According to r2SCAN+rVV10, the etch step (*N)2Si(OH)2 + H2O(g) → (*N)Si(OH)3 + *NH (H2O breaking the Si-N back bond, with a neighbouring group of the surface as the proton's relay; once the site has reacted with 1 H2O) on amorphous Si3N4 with 4.3 NH2 and 4.3 NH per nm² (at the Si that starts bonded to O at 1.65, O at 1.66, N at 1.74 and N at 1.74 Å, whose 1.74 Å bond breaks, 1.16 nm² cell) (remark: one patch of a glass that a learned potential made; one site of one small amorphous model; the surface is metastable, as it has a lower form) has an E_HOMO (slab, before reaction, vs. vacuum) of -4.54 eV and a lowest unoccupied level of the slab relative to the vacuum level before reaction of -0.81 eV.
According to r2SCAN with a full core hole, an O atom (neighbours Zn at 1.92 Å (which has 3 O), Ga at 2.10 Å (5 O), In at 2.10 Å (5 O), In at 2.58 Å (6 O); 3.3 Å from the defect) at an O vacancy (charge 0; the missing O was bonded to 1 In, 1 Ga and 1 Zn; nearest metals Ga at 1.5 Å, In at 1.7 Å, Zn at 2.3 Å, In at 3.2 Å and Zn at 3.4 Å) in amorphous In-Ga-Zn-O (In:Ga:Zn = 4:2:3) (1 eV smearing, energy calibration from the experimental ZnO peak position) (remark: not checked against measurements; a learned potential made the glass) has a peak absorption cross section at the oxygen K edge (1st peak out of 3) of 1.06 Mb, an O K-edge XANES peak height (absolute cross section, 2nd of 3 peaks) of 0.73 Mb and an O K-edge XANES peak cross-section (peak 3 of 3) of 0.79 Mb.
At the LAK on r2SCAN geometries level, an In atom (bonded to 5 O; 2.67 Å from the defect) at interstitial H (charge +1; as a hydroxyl; nearest metals Zn at 2.4 Å, Ga at 2.5 Å, Ga at 2.5 Å, In at 2.7 Å and In at 2.8 Å) in amorphous In-Ga-Zn-O (In:Ga:Zn = 1:4:1) (remark: such values missed their lab check, which had only other elements; a learned potential made the glass) shows an indium-115 quadrupolar coupling C_Q of -88 MHz.
According to r2SCAN ΔSCF, an O atom (bonded to 2 Hf at 1.91 to 1.99 Å with an angle of 122°; 2.2 Å from the defect's centre; 2.3 Å into the amorphous HfO2 from the electrode's outer plane) at a Ti vacancy (in the electrode's outer plane) in a stack of amorphous HfO2 between Ti3AlC(001) electrodes (remark: atoms' shifts narrowly missed their lab check; one small model of the interface; the stack's own moments are left out; the shift's zero is unsure by a few tenths of an eV) has a ΔBE(O 1s) vs. the defect-free a-HfO2 average at 3–5.5 Å from the metal of -0.58 eV.
According to r2SCAN+rVV10, the etch step *RuO3 + *O → RuO4(g) (the Ru is an adatom, and takes O from the terrace) on Ru(10-10) with a terrace O coverage of 1.1 nm⁻² (surface area of 0.92 nm² per cell) (remark: r2SCAN+rVV10's magnetism here may be an artefact; the saddle may be that of another motion) has a TS Bader partial charge on the reacting Ru atom of 0.87 e and a TS Bader partial charge on the reacting O atom of -0.85 e.
According to TASK, O on N's site with added H near the interface of Si3N4 on the polar faces of Al0.25Ga0.75N (4.1 Å into the Al0.25Ga0.75N from interface 1, the metal face, (0001), of Al0.25Ga0.75N against Si3N4) (remark: one site in one model; shallow levels aren't counted; the passivant doesn't stay bonded at the defect; its depth differs with its charge) has a q(E_F = E_VBM), Al0.25Ga0.75N of 2 e and a stable charge state for the Fermi level at the Al0.25Ga0.75N conduction band minimum of 0.00 e.
According to PBE0-D3(BJ)/SMD//B3LYP-D4, the aqueous cleavage of the Ge-Si bond of GeH2(SiH3)-SiH3 (a cluster model of SiGe) by HF with H3O⁺ (3 further explicit waters, etchant at 1 mol/L, its parts already together, dissociative path) (remark: this method missed its lab check) has a Gibbs free energy of the reactant complex relative to the separated reactants at 25 °C of 26.8 kJ mol⁻¹, a Gibbs energy of the first transition state relative to the separated reactants (Ge-Si breaks and 2 H transfers, 25 °C) of 186.0 kJ/mol, a free energy of the bond-cleaved intermediate (no replacement group bound) with respect to the isolated reactants at 25 °C of 151.7 kJ mol⁻¹ and a relative Gibbs energy of the post-reaction complex (25 °C, separated reactants as zero) of 31.8 kJ mol⁻¹.
At the r2SCAN ΔSCF on r2SCAN+rVV10 geometries level, a C atom (in C2H6Ga; bonded to 3 H and Ga; one of 2 alike) of the adsorbed product of the step O-H* + GaMe3 → O-GaMe2* + CH4 on Ge(100)-(2×1), with one OH and one H on each dimer, and every OH on the same side of the row (coverage 0.78 per nm²) (remark: not checked against measurements; the product may have lower forms) shows a C 1s XPS chemical shift vs. gas-phase Ga(CH3)3 (C bonded to 3 H and Ga) of -1.25 eV, a ΔE_IS(C 1s) vs. C bonded to 3 H and Ga in gaseous GaMe3 of 0.01 eV and a relaxation part of the C 1s core-level binding-energy shift relative to C with 3 H and Ga neighbors in isolated gas-phase GaMe3 of -1.26 eV.